DFT results

Formula  Space group  Case  Method  Remark  Nitrogen-14 hyperfine interaction tensor eigenvalue closest to zero [MHz]  ¹⁴N HFC principal value A$_{ii}$ (second largest in magnitude) [MHz]  Principal ¹⁴N hyperfine coupling constant of largest magnitude [MHz]  Core contribution to A$_{iso}$(¹⁴N) [MHz]
β-Si3N4  P63/m  Ge on Si's site next to interstitial O, charge -1, spin 1/2, about C1 symmetry, nucleus: N with 2 Si at 1.71 to 1.78 Å and 1 Ge at 1.82 Å, 2.17 Å from the atom with the most spin  HSE06  this charge is never the stable one  -3.01  -3.22  32.8  -12.0
Si$_2$N$_2$O  No. 36  substitutional C on the N site paired with an O vacancy (CN–VO), charge +2, spin 1/2, about C1 symmetry, nucleus: N with 3 Si at 1.71 to 1.74 Å, 2.84 Å from the atom with the most spin  HSE06  -  4.84  4.89  9.83  -1.44